DFT results

When Rb7MnP4 (space group Pmn21) is calculated with DFT-PBE, the volume per atom is 34.8 Å³/atom.

We ran DFT-PBE on a sheet of WMoS2Se2 (+1.6% biaxial strain in its plane) and found that its lowest optical phonon frequency at Γ (imaginary shown as negative) is 61.20 cm^-1.

We ran PET-OMat-S (machine-learned potential) on Pb3SnTi2O9 (space group Pmm2) and found that its volume per atom is 14.6 Å³/atom.

We ran rSCAN on InGaSc2N4 (space group P3m1) (P3m1 order with 30% unlike pairs) and found that its calculated bandgap is 1.73 eV.

We ran DFT-PBEsol on TaW2Mo3 (space group Pm) (+0.75% uniaxial strain along [100]) and found that its volume per atom is 15.8 Å³/atom.

We ran DFT-PBEsol on Fe3AlB (space group Pm-3m) and found that its formation enthalpy is -0.17 eV per atom.

We ran DFT-PBE on Ge2ZrNbO6 (space group Pmm2) and found that its DOS within ~0.2 eV of EF is 0.220 states/eV per atom.

We ran GW (G0W0@PBE) on rutile ZnF2 (space group P42/mnm) (+2.25% shear strain between [001] and [100]) and found that its calculated bandgap is 6.86 eV. Experiment gives unstrained ZnF2 (P42/mnm) a band gap of 7.0 eV.

We ran PBE0@PBE on GaAlB2N4 (space group P-6m2) (at 1 GPa) and found that its calculated minimum direct band gap is 4.660 eV.

We ran DFT-PBEsol on Rb2PdF6 (space group Fm-3m) (-3% biaxial strain in the (001) plane) and found that its lowest optical phonon frequency at Γ (imaginary shown as negative) is 56.50 cm^-1, its average high-frequency dielectric constant is 2.398, its n∞ (orientational average) is 1.548 and its birefringence n∥ − n⊥ relative to the optic axis is 0.000.

When α-TeO2 (space group P41212) (-3.6% uniaxial strain along [110], other dimensions held) is calculated with DFT-PBEsol (remark: doubtful), the directionally averaged hole effective mass (harmonic mean) is 1.779 m₀.

When ZrNb3O8 (space group C222) is calculated with DFT-PBE, the DOS within ~0.4 eV of EF is 0.384 states/eV per atom.

We ran DFT-PBE on monteponite (CdO) and found that its Hill-averaged shear modulus GH is 43.72 GPa, its Hill Young's modulus EH is 117.7 GPa, its elastic modulus C11 is 180.7 GPa, its elastic modulus C12 is 101.0 GPa, its elastic modulus C44 is 46.51 GPa and its Hill-averaged Poisson ratio is 0.346.

We ran B3LYP on Cu2WS2Se2 (space group P2) (+3% uniaxial strain along [010]) and found that its calculated bandgap is 2.22 eV.

When TiVGe2 (space group Pmmm) is calculated with DFT-PBE, the formation enthalpy is -0.28 eV per atom.

We ran DFT-PBE on zinc-blende SiC (-1.5% uniaxial strain along [001]) (remark: doubtful: the result may have an error that comes from the set-up or the analysis) and found that its effective mass of electrons is 0.30 m₀. Experiment gives unstrained SiC (zincblende, F-43m) an electron mass of 0.31 m_e.